Relaxed structures from a DFT study of these cases:
- C on O's site with added H near the interface of amorphous Al2O3 on amorphous InGa3Zn2O8
- C on O's site near the interface of amorphous Al2O3 on amorphous InGa3Zn2O8

They can include metastable forms and reference structures, such as a clean host or a free molecule. Learned potentials proposed many of the starting structures, and made any amorphous part.

A periodic cell (Al52CGa30HIn10O157Zn20, charge +7), relaxed in r2SCAN:
271
Lattice="11 0 0 0 11 0 0 0 25.3497" pbc="T T T"
O 7.785 9.387 0.204
Ga 8.23 3.836 0.25
O 0.251 9.874 0.306
In 2.452 3.851 0.442
O 5.423 7.114 0.401
Zn 7.218 0.257 0.547
Zn 3.586 0.686 0.72
Ga 5.487 5.213 0.917
Ga 9.518 9.109 0.897
Ga 3.4 7.26 0.959
O 8.813 5.446 1.063
O 5.861 3.234 1.226
O 3.63 5.404 1.193
In 10.885 6.16 1.206
O 1.491 7.675 1.181
O 3.003 2.3 1.738
Zn 10.86 2.843 1.731
O 8.922 2.855 1.702
O 0.351 0.983 1.796
Zn 1.445 9.579 1.878
O 3.193 10.287 1.969
O 6.249 0.385 2.24
O 8.985 10.481 2.165
O 9.791 7.747 2.276
O 0.61 4.472 2.407
Ga 6.158 2.139 2.647
Zn 8.179 6.463 2.622
O 6.005 5.554 2.732
O 3.955 7.844 2.73
O 7.142 8.071 2.88
Ga 10.298 0.291 3.131
Zn 8.63 3.889 3.243
Ga 5.607 7.288 3.368
In 7.307 10.036 3.446
Ga 2.91 1.97 3.491
Ga 3.93 9.868 3.549
O 0.361 9.728 3.599
Zn 4.757 4.584 3.812
O 4.721 2.546 3.901
O 0.92 6.777 3.929
Ga 10.575 8.002 3.912
O 7.381 2.522 4.003
Ga 1.15 4.871 4.099
Zn 2.796 7.12 4.235
O 8.719 5.435 4.287
O 2.945 0.387 4.462
O 10.225 1.608 4.461
O 3.065 5.187 4.516
O 5.489 9.81 4.505
O 1.797 2.869 4.657
O 8.611 10.695 4.965
O 3.116 8.837 5.071
Zn 1.55 9.936 5.053
Ga 8.455 1.589 5.239
O 5.354 7.201 5.213
Ga 5.644 2.539 5.559
O 5.963 4.335 5.589
O 9.939 8.056 5.623
Zn 0.613 1.648 5.769
O 0.626 4.907 5.91
Ga 4.804 8.808 6.034
O 6.761 1.23 6.142
In 7.906 5.136 6.187
Zn 3.192 0.622 6.429
In 2.553 3.955 6.391
O 8.759 3.005 6.53
Zn 4.957 5.83 6.451
Zn 10.905 6.636 6.626
In 9.059 9.581 6.665
O 4.142 2.339 6.807
O 1.302 10.793 6.75
Zn 10.438 3.924 7.113
O 4.632 10.484 7.084
O 7.069 9.216 7.218
O 1.395 7.638 7.291
O 1.147 2.627 7.396
Ga 6.45 10.947 7.405
O 3.581 5.218 7.569
O 9.459 5.627 7.593
O 6.527 5.959 7.686
O 4.422 8.1 7.842
Ga 1.168 9.312 7.939
O 8.861 0.302 8.023
Zn 2.844 6.857 8.299
In 8.26 2.284 8.527
O 10.326 9.218 8.492
Ga 4.584 2.017 8.646
O 6.312 1.281 8.76
In 6.376 7.863 8.778
Ga 4.09 9.833 8.861
O 10.098 3.302 9.127
Ga 5.913 4.896 9.132
O 3.52 0.692 9.218
Ga 0.743 2.429 9.185
O 2.343 9.341 9.345
O 7.454 3.969 9.41
O 4.628 3.597 9.537
Ga 9.825 10.86 9.611
O 0.45 0.706 9.754
In 9.14 5.145 9.829
O 8.141 7.31 9.825
O 5.727 9.704 9.787
Ga 9.793 8.075 9.894
O 2.682 5.995 10.069
O 5.51 6.375 10.143
O 10.706 6.551 10.224
Zn 2.13 0.049 10.452
Zn 6.595 0.336 10.514
O 1.724 3.15 10.536
Ga 3.163 4.239 10.462
O 8.615 1.063 10.572
O 9.872 9.528 11.048
H 0.371 3.217 11.512
In 1.271 6.476 11.509
Ga 4.372 6.607 11.607
Zn 7.448 6.88 11.657
O 8.404 5.223 11.936
O 5.777 1.178 12.016
Ga 9.495 1.748 12.014
O 3.054 10.395 11.991
O 10.544 3.292 12.083
O 3.843 4.846 12.083
O 2.902 7.516 12.294
O 5.764 7.408 12.512
O 10.924 0.588 12.563
Zn 4.758 10.692 12.644
Ga 9.816 9.184 12.912
O 8.28 8.2 12.986
Ga 2.285 9.1 13.009
O 0.518 8.272 13.14
O 0.501 5.569 13.228
C 0.801 0.853 13.468
O 8.402 1.48 13.496
Ga 6.548 1.933 13.469
O 6.455 3.745 13.521
Al 7.992 4.67 13.548
Zn 4.516 4.2 13.698
Al 0.009 3.959 13.773
Ga 6.629 8.386 13.79
O 1.016 2.055 13.887
O 6.11 10.157 13.953
O 1.419 10.863 13.962
Al 0.579 6.915 14.395
O 9.377 3.92 14.485
O 9.738 10.023 14.579
O 7.5 5.918 14.717
O 3.143 9.14 14.707
Ga 9.222 0.727 15.02
O 4.269 5.798 15.015
O 5.594 1.547 15.103
O 3.426 3.427 15.239
O 2.079 6.708 15.229
Al 3.738 7.539 15.339
O 5.72 7.726 15.307
O 0.941 4.084 15.375
O 10.26 7.197 15.489
Al 2.152 10.337 15.647
Al 6.158 10.928 15.551
Al 2.593 5.006 15.692
Al 5.928 5.872 15.667
Al 1.328 2.368 15.808
O 10.435 1.848 15.929
Al 8.637 6.561 15.976
O 7.827 0.226 16.118
O 2.385 1.014 16.062
Al 9.994 8.937 16.086
Al 4.765 2.755 16.197
O 8.271 8.346 16.184
O 0.667 9.565 16.232
Al 9.565 3.428 16.374
O 5.817 4.201 16.451
O 5.524 9.79 16.696
Al 6.641 8.336 16.849
O 8.894 5.04 16.867
O 7.969 2.713 16.984
O 6.825 6.434 17.177
O 3.919 7.649 17.159
Al 7.281 4.298 17.426
O 2.821 10.133 17.422
O 2.553 5.178 17.481
Al 7.856 1.108 17.691
O 4.336 1.989 17.706
O 1.511 2.587 17.705
Al 4.256 9.27 17.801
Al 2.693 1.075 17.949
Al 1.103 9.538 17.989
O 10.257 3.403 18.135
Al 2.807 6.776 18.248
O 10.232 9.056 18.245
Al 1.256 4.278 18.406
O 1.431 7.854 18.352
O 6.451 0.498 18.482
O 9.377 0.75 18.491
O 0.949 0.241 18.56
Al 10.893 1.776 18.554
O 0.153 5.641 18.563
O 6.844 8.517 18.586
Al 9.495 4.955 18.981
Al 7.278 6.793 18.985
O 9.022 6.767 19.006
Al 10.762 7.338 19.019
O 7.545 4.665 19.109
Al 5.114 1.461 19.316
Al 9.48 10.221 19.427
O 4.607 9.344 19.494
O 3.378 0.825 19.659
Al 6.373 9.916 19.717
O 3.531 6.661 19.843
O 1.938 4.198 20.095
O 6.03 6.318 20.123
O 0.478 1.914 20.24
O 6.019 2.768 20.207
O 8.022 10.204 20.33
Al 1.01 0.174 20.494
O 2.022 9.689 20.472
Al 6.195 4.554 20.551
O 5.614 0.335 20.748
O 9.848 4.667 20.698
O 0.148 7.409 20.74
Al 3.739 10.31 20.802
O 10.486 10.329 20.816
Al 2.983 5.401 20.922
Al 4.998 7.526 20.965
Al 1.321 2.997 21.284
O 6.299 8.756 21.306
O 4.418 4.489 21.441
Al 1.686 8.147 21.526
Al 6.657 1.646 21.574
Al 0.088 5.77 21.629
O 3.603 8.45 21.812
O 8.31 2.346 21.961
O 7.216 4.833 22.034
O 1.87 6.275 21.97
Al 7.67 9.634 21.979
Al 8.887 4.184 22.137
O 1.041 0.408 22.282
O 2.688 2.415 22.279
O 0.493 4 22.433
Al 10.65 10.203 22.635
O 3.872 10.93 22.57
Al 4.165 3.266 22.683
O 7.122 0.143 22.849
O 5.116 6.705 22.768
O 9.136 9.048 22.764
O 5.623 2.297 22.896
O 9.782 5.928 22.854
O 0.843 8.838 23.037
Al 2.47 0.825 23.111
Al 6.535 5.818 23.339
Al 4.196 8.078 23.445
Al 5.401 10.93 23.5
Al 8.694 1.664 23.57
Al 9.259 7.436 23.555
O 10.03 0.527 23.94
O 9.291 3.558 23.94
O 7.547 7.145 23.957
O 5.447 9.216 24.046
Al 0.047 3.952 24.105
O 4.054 3.448 24.445
O 2.906 8.006 24.612
O 6.539 4.614 24.715
O 2.13 0.542 24.775
Al 5.724 2.619 24.787
Al 1.067 8.371 24.771
O 7.538 1.994 24.903
O 5.223 0.836 25.022
O 0.918 5.162 25.025
O 10.277 7.693 24.988
Al 6.585 8.231 25.009
O 0.565 2.604 25.138
Al 0.422 0.738 25.297

A periodic cell (Al52CGa30In10O157Zn20, charge +6), relaxed in r2SCAN:
270
Lattice="11 0 0 0 11 0 0 0 25.3497" pbc="T T T"
Ga 8.228 3.847 0.231
O 7.782 9.398 0.19
O 0.245 9.882 0.284
O 5.416 7.122 0.387
In 2.436 3.861 0.46
Zn 7.231 0.272 0.565
Zn 3.582 0.694 0.718
Ga 5.477 5.22 0.926
Ga 9.517 9.118 0.882
O 8.823 5.457 1.028
Ga 3.4 7.275 0.962
O 5.86 3.24 1.226
O 3.623 5.417 1.175
In 10.892 6.166 1.199
O 1.488 7.688 1.171
O 3.01 2.297 1.734
Zn 10.864 2.84 1.726
O 8.931 2.859 1.665
O 0.343 0.981 1.777
Zn 1.454 9.609 1.851
O 3.216 10.274 1.95
O 8.982 10.493 2.143
O 6.26 0.396 2.254
O 9.794 7.761 2.25
O 0.658 4.463 2.36
Zn 8.176 6.471 2.589
Ga 6.17 2.155 2.655
O 6.009 5.57 2.727
O 3.964 7.836 2.732
O 7.145 8.077 2.871
Ga 10.292 0.295 3.127
Zn 8.652 3.891 3.21
Ga 5.617 7.3 3.401
Ga 2.947 1.962 3.489
Ga 3.933 9.855 3.543
In 7.324 10.04 3.457
O 0.388 9.751 3.563
O 4.743 2.56 3.906
Zn 4.801 4.61 3.863
O 0.923 6.762 3.885
Ga 10.607 8.02 3.87
O 7.414 2.546 3.982
Ga 1.178 4.847 4.07
O 8.735 5.449 4.219
Zn 2.799 7.102 4.242
O 10.227 1.654 4.413
O 2.992 0.38 4.459
O 3.078 5.179 4.498
O 5.503 9.731 4.478
O 1.814 2.861 4.619
O 8.664 10.715 4.935
Zn 1.558 9.955 5.04
O 3.113 8.826 5.057
Ga 8.468 1.609 5.23
O 5.342 7.134 5.242
Ga 5.646 2.541 5.577
O 5.994 4.333 5.596
O 10.017 8.136 5.58
Zn 0.574 1.712 5.748
O 0.65 4.877 5.868
Ga 4.798 8.768 6.021
O 6.755 1.188 6.063
In 7.959 5.147 6.144
In 2.547 3.94 6.378
Zn 3.175 0.632 6.462
O 8.778 2.988 6.549
Zn 10.95 6.654 6.536
Zn 5.007 5.775 6.572
In 9.115 9.608 6.666
O 1.321 10.78 6.743
O 4.165 2.334 6.816
O 4.635 10.456 7.046
Zn 10.453 4.013 7.194
O 1.447 7.633 7.239
O 7.115 9.235 7.18
O 1.171 2.589 7.361
O 9.498 5.713 7.415
Ga 6.442 10.941 7.358
O 3.534 5.191 7.587
O 6.608 5.889 7.736
O 4.485 8.065 7.826
Ga 1.205 9.295 7.916
O 9.004 0.296 8.018
Zn 2.873 6.874 8.268
In 8.365 2.259 8.543
O 10.384 9.141 8.485
O 6.385 1.281 8.708
Ga 4.65 2.047 8.661
In 6.441 7.86 8.741
Ga 4.136 9.827 8.836
O 10.227 3.281 9.114
O 3.604 0.688 9.2
Ga 0.86 2.397 9.189
Ga 6.236 4.892 9.281
O 2.399 9.332 9.308
O 4.86 3.641 9.5
Ga 9.912 10.784 9.629
O 7.694 3.893 9.655
O 0.52 0.675 9.755
Ga 9.846 7.936 9.844
O 5.76 9.7 9.752
O 8.129 7.458 9.854
O 2.833 6.104 10.082
O 5.652 6.37 10.207
O 2.041 3.105 10.325
Ga 3.343 4.31 10.323
O 10.717 6.402 10.309
Zn 2.205 0.052 10.437
Zn 6.643 0.312 10.479
In 9.443 4.705 10.519
O 8.638 0.961 10.563
O 9.997 9.422 11.02
In 1.359 6.395 11.521
Ga 4.394 6.643 11.588
Zn 7.407 6.991 11.607
O 5.782 1.134 11.988
Ga 9.433 1.733 12.017
O 3.893 4.866 12.036
O 3.064 10.347 11.986
O 10.243 3.346 12.068
O 8.304 5.362 12.13
O 2.905 7.476 12.377
O 10.863 0.568 12.543
O 5.711 7.568 12.488
Zn 4.786 10.622 12.604
Ga 9.821 9.172 12.875
O 8.263 8.234 13.009
Ga 2.256 9.082 13.01
O 0.458 5.524 13.201
O 0.505 8.258 13.172
C 0.736 0.854 13.436
O 8.342 1.435 13.517
Ga 6.5 1.893 13.468
O 6.413 3.708 13.558
Al 10.915 3.897 13.693
Zn 4.478 4.211 13.678
Al 7.925 4.648 13.661
Ga 6.622 8.406 13.819
O 0.904 2.068 13.858
O 1.394 10.89 13.931
O 6.096 10.176 13.988
Al 0.533 6.87 14.372
O 9.331 3.925 14.566
O 9.714 10.023 14.558
O 3.096 9.145 14.719
O 7.437 5.905 14.798
Ga 9.179 0.714 15.026
O 4.235 5.804 15.021
O 5.56 1.548 15.125
O 3.408 3.436 15.218
O 2.032 6.689 15.219
Al 3.687 7.536 15.324
O 5.691 7.737 15.325
O 0.893 4.07 15.351
O 10.221 7.177 15.477
Al 2.103 10.347 15.632
Al 6.125 10.939 15.581
Al 2.539 4.989 15.676
Al 5.868 5.888 15.724
Al 1.244 2.362 15.801
O 2.325 1.026 16.049
O 10.387 1.834 15.959
Al 8.607 6.558 16.006
Al 9.965 8.928 16.026
O 7.8 0.218 16.148
Al 4.729 2.766 16.195
O 8.249 8.343 16.203
O 0.62 9.574 16.23
Al 9.532 3.439 16.391
O 5.768 4.213 16.5
O 5.49 9.796 16.721
O 8.858 5.053 16.926
Al 6.613 8.348 16.865
O 7.937 2.724 17.009
O 3.873 7.651 17.15
O 6.773 6.453 17.225
O 2.78 10.146 17.413
Al 7.241 4.301 17.459
O 2.507 5.173 17.47
Al 7.831 1.117 17.705
O 4.293 1.989 17.7
O 1.473 2.586 17.705
Al 4.205 9.271 17.799
Al 2.653 1.08 17.939
Al 1.056 9.543 17.983
O 10.241 3.416 18.146
Al 2.766 6.771 18.238
O 10.213 9.062 18.285
Al 1.211 4.28 18.4
O 1.404 7.864 18.353
O 6.419 0.515 18.489
O 9.348 0.765 18.513
O 0.917 0.244 18.565
Al 10.867 1.781 18.558
O 0.123 5.659 18.571
O 6.838 8.543 18.6
Al 9.463 4.971 18.984
Al 7.251 6.82 19.006
O 8.993 6.78 19.038
Al 10.733 7.356 19.032
O 7.517 4.663 19.14
Al 5.073 1.47 19.313
Al 9.456 10.234 19.442
O 4.579 9.348 19.489
O 3.341 0.83 19.657
Al 6.346 9.933 19.717
O 3.505 6.663 19.83
O 1.917 4.202 20.085
O 6.005 6.329 20.135
O 0.458 1.92 20.244
O 5.98 2.775 20.207
O 7.994 10.23 20.339
Al 0.993 0.181 20.495
O 2.002 9.694 20.48
Al 6.172 4.562 20.556
O 5.576 0.342 20.748
O 9.83 4.669 20.699
O 0.128 7.417 20.75
Al 3.718 10.319 20.803
O 10.463 10.347 20.829
Al 2.962 5.406 20.912
Al 4.975 7.537 20.965
Al 1.31 3.002 21.278
O 6.277 8.768 21.306
O 4.396 4.499 21.445
Al 1.669 8.152 21.527
Al 6.628 1.652 21.568
Al 0.072 5.773 21.628
O 3.586 8.454 21.812
O 8.283 2.352 21.95
O 7.194 4.84 22.039
O 1.855 6.282 21.965
Al 7.65 9.642 21.982
Al 8.865 4.189 22.132
O 1.03 0.417 22.285
O 2.677 2.42 22.274
O 0.49 4.012 22.425
Al 10.636 10.21 22.639
O 3.858 10.933 22.575
Al 4.147 3.278 22.69
O 7.104 0.154 22.845
O 9.764 5.932 22.849
O 5.101 6.714 22.768
O 9.119 9.053 22.761
O 5.604 2.305 22.896
O 0.832 8.846 23.033
Al 2.459 0.834 23.111
Al 6.518 5.828 23.344
Al 4.188 8.087 23.446
Al 5.388 10.94 23.505
Al 8.673 1.666 23.557
Al 9.248 7.441 23.551
O 10.012 0.534 23.932
O 9.284 3.558 23.92
O 7.535 7.155 23.952
O 5.441 9.226 24.042
Al 0.041 3.958 24.096
O 4.038 3.45 24.451
O 2.9 8.019 24.609
O 6.528 4.622 24.714
O 2.124 0.547 24.773
Al 5.712 2.626 24.792
Al 1.062 8.377 24.765
O 7.526 2.002 24.893
O 5.218 0.843 25.026
O 0.912 5.171 25.006
O 10.275 7.699 24.974
Al 6.578 8.242 25.008
O 0.561 2.609 25.121
Al 0.412 0.746 25.285

A periodic cell (Al52CGa30In10O157Zn20, charge +6), relaxed in HSE06:
270
Lattice="11 0 0 0 11 0 0 0 25.3497" pbc="T T T"
Ga 8.224 3.85 0.216
O 7.767 9.39 0.226
O 0.247 9.883 0.28
In 2.46 3.86 0.401
O 5.426 7.131 0.39
Zn 7.146 0.252 0.554
Zn 3.562 0.723 0.723
Ga 5.483 5.227 0.924
Ga 3.411 7.274 0.948
Ga 9.518 9.126 0.889
O 3.625 5.416 1.133
O 8.812 5.456 1.051
O 5.862 3.245 1.218
In 10.876 6.168 1.196
O 1.491 7.679 1.165
O 8.942 2.877 1.646
O 0.336 1.008 1.746
O 2.988 2.337 1.741
Zn 10.885 2.874 1.686
Zn 1.487 9.614 1.818
O 3.243 10.292 1.96
O 9.017 10.47 2.188
O 6.301 0.437 2.306
O 9.82 7.769 2.261
O 0.565 4.508 2.446
Zn 8.186 6.514 2.6
Ga 6.212 2.203 2.666
O 5.992 5.591 2.725
O 3.962 7.835 2.724
O 7.152 8.099 2.927
Ga 10.326 0.329 3.11
Zn 8.691 3.946 3.172
Ga 5.612 7.32 3.396
Ga 2.981 2.037 3.504
O 0.431 9.789 3.533
Ga 3.975 9.915 3.547
In 7.362 10.059 3.48
O 4.775 2.637 3.91
Zn 4.815 4.686 3.929
Ga 10.638 8.079 3.863
O 7.438 2.63 3.997
O 0.926 6.794 3.99
Ga 1.177 4.872 4.121
O 8.72 5.482 4.224
Zn 2.812 7.143 4.251
O 10.264 1.647 4.437
O 3.067 0.447 4.455
O 5.535 9.733 4.49
O 3.079 5.211 4.595
O 1.843 2.897 4.657
O 3.137 8.889 5.035
Zn 1.608 10.047 4.983
O 8.635 10.768 4.983
Ga 8.496 1.665 5.22
O 5.276 7.114 5.237
Ga 5.671 2.611 5.578
O 10.063 8.256 5.573
O 5.98 4.405 5.671
Zn 0.586 1.765 5.813
O 0.681 4.881 5.932
O 6.767 1.254 6.04
Ga 4.8 8.778 5.995
In 7.959 5.18 6.133
In 2.571 3.979 6.424
Zn 3.204 0.713 6.468
Zn 10.97 6.718 6.464
O 8.797 3.031 6.561
Zn 5.026 5.838 6.716
In 9.197 9.701 6.703
O 1.344 10.853 6.689
O 4.223 2.393 6.845
O 4.657 10.497 7.038
O 1.489 7.702 7.147
Zn 10.436 4.117 7.243
O 9.492 5.815 7.338
O 7.225 9.32 7.253
Ga 6.461 10.975 7.28
O 1.312 2.586 7.425
O 3.494 5.202 7.779
O 6.647 5.925 7.818
O 4.616 8.075 7.777
Ga 1.241 9.361 7.829
O 9.257 0.384 8.018
Zn 2.907 7.103 8.241
O 10.497 9.176 8.533
In 8.464 2.262 8.552
O 6.485 1.269 8.678
Ga 4.782 2.074 8.669
In 6.558 7.911 8.776
Ga 4.215 9.916 8.825
O 10.273 3.347 9.097
Ga 0.932 2.558 9.25
O 2.48 9.412 9.168
O 3.687 0.777 9.254
Ga 6.421 4.939 9.395
O 5.01 3.691 9.468
O 7.817 3.873 9.701
Ga 10.066 10.835 9.666
Ga 3.484 4.652 9.787
O 8.277 7.481 9.842
O 5.791 9.696 9.759
O 0.64 0.84 9.882
Ga 10.019 7.914 9.896
O 3.093 6.478 10.053
O 1.885 3.847 10.151
O 5.865 6.394 10.387
O 10.854 6.359 10.406
Zn 2.277 0.01 10.463
Zn 6.73 0.313 10.464
O 8.701 0.948 10.549
In 9.528 4.716 10.611
O 10.065 9.438 11.027
In 1.606 5.846 11.492
Ga 4.36 6.783 11.586
Zn 7.468 7.003 11.578
O 3.805 4.945 11.872
O 5.741 0.914 11.968
O 3.054 10.167 11.955
Ga 9.389 1.708 12.061
O 10.239 3.3 12.089
O 8.261 5.318 12.15
O 5.484 8.072 12.373
Zn 4.92 10.17 12.399
O 2.784 7.286 12.53
O 10.812 0.557 12.589
Ga 9.801 9.132 12.852
O 8.213 8.193 12.969
Ga 2.196 8.959 12.991
O 0.475 5.404 13.194
O 0.433 8.265 13.249
Ga 6.37 1.758 13.439
C 0.701 0.829 13.459
O 8.264 1.419 13.515
O 6.323 3.603 13.469
Zn 4.391 4.223 13.533
Al 7.841 4.541 13.646
Al 10.871 3.827 13.746
Ga 6.598 8.422 13.825
O 0.866 2.04 13.885
O 1.375 10.876 13.921
O 6.168 10.185 14.047
Al 0.526 6.803 14.294
O 9.624 10.002 14.507
O 9.268 3.865 14.567
O 3.014 9.077 14.725
O 7.371 5.814 14.777
Ga 9.095 0.686 15.021
O 4.199 5.773 14.976
O 5.519 1.511 15.145
O 3.377 3.418 15.163
O 1.964 6.609 15.246
Al 3.602 7.474 15.301
O 5.683 7.688 15.289
O 0.823 4.005 15.404
O 10.168 7.101 15.366
Al 2.039 10.291 15.625
Al 6.093 10.916 15.628
Al 2.487 4.925 15.679
Al 5.812 5.845 15.716
Al 1.162 2.297 15.834
Al 8.575 6.487 15.946
Al 9.931 8.85 15.869
O 10.319 1.789 15.958
O 2.252 0.972 16.067
O 7.772 0.191 16.189
Al 4.677 2.742 16.169
O 8.241 8.272 16.186
O 0.528 9.54 16.236
Al 9.495 3.403 16.406
O 5.724 4.179 16.498
O 5.458 9.735 16.729
O 8.832 5.025 16.917
Al 6.593 8.297 16.85
O 7.904 2.706 17.035
O 3.838 7.592 17.125
O 6.734 6.407 17.214
Al 7.204 4.29 17.45
O 2.724 10.086 17.405
O 2.475 5.118 17.472
Al 7.813 1.099 17.729
O 4.246 1.955 17.684
O 1.427 2.539 17.724
Al 4.157 9.213 17.784
Al 2.614 1.027 17.936
Al 0.987 9.499 17.99
O 10.214 3.391 18.16
Al 2.728 6.725 18.223
Al 1.175 4.243 18.407
O 1.379 7.824 18.355
O 10.216 9.027 18.411
O 6.388 0.488 18.486
O 9.323 0.753 18.548
O 0.887 0.207 18.588
Al 10.843 1.754 18.585
O 0.101 5.627 18.606
O 6.819 8.5 18.586
Al 9.439 4.945 18.999
Al 7.231 6.783 18.995
O 7.486 4.639 19.135
O 8.968 6.736 19.059
Al 10.704 7.332 19.062
Al 5.041 1.437 19.297
O 4.554 9.307 19.476
Al 9.445 10.222 19.475
O 3.325 0.783 19.646
Al 6.322 9.897 19.699
O 3.488 6.629 19.811
O 1.905 4.175 20.087
O 5.988 6.304 20.136
O 5.949 2.746 20.206
O 0.451 1.895 20.262
O 7.964 10.203 20.332
Al 0.968 0.153 20.513
O 1.973 9.669 20.506
Al 6.154 4.54 20.55
O 5.557 0.31 20.744
O 9.804 4.641 20.719
O 0.104 7.386 20.778
Al 3.696 10.28 20.793
Al 2.949 5.384 20.902
Al 4.955 7.519 20.946
O 10.424 10.366 20.875
Al 1.306 2.983 21.281
O 6.256 8.746 21.296
O 4.383 4.48 21.446
Al 6.612 1.622 21.545
Al 1.645 8.124 21.532
Al 0.062 5.743 21.631
O 3.572 8.43 21.8
O 8.254 2.336 21.951
O 7.172 4.819 22.04
O 1.849 6.26 21.959
Al 7.63 9.62 21.97
Al 8.835 4.159 22.135
O 1.017 0.394 22.305
O 2.672 2.394 22.272
O 0.5 4.003 22.427
O 3.842 10.903 22.572
Al 4.148 3.241 22.668
Al 10.618 10.197 22.659
O 7.109 0.141 22.839
O 5.093 6.71 22.773
O 9.096 9.04 22.769
O 5.583 2.24 22.892
O 9.776 5.909 22.878
O 0.81 8.822 23.042
Al 2.453 0.81 23.106
Al 6.509 5.827 23.336
Al 4.189 8.096 23.431
Al 8.637 1.631 23.548
Al 9.252 7.429 23.549
Al 5.381 10.957 23.479
O 9.994 0.525 23.939
O 9.27 3.546 23.915
O 7.535 7.147 23.944
O 5.448 9.232 24.024
Al 0.021 3.965 24.084
O 4.051 3.427 24.428
O 2.906 8.033 24.609
O 6.528 4.627 24.714
O 2.122 0.557 24.773
Al 5.715 2.614 24.788
Al 1.057 8.37 24.767
O 7.51 1.995 24.889
O 5.218 0.825 25.034
O 0.898 5.147 25.037
O 10.264 7.701 24.985
Al 6.579 8.242 24.987
O 0.565 2.616 25.098
Al 0.404 0.754 25.264
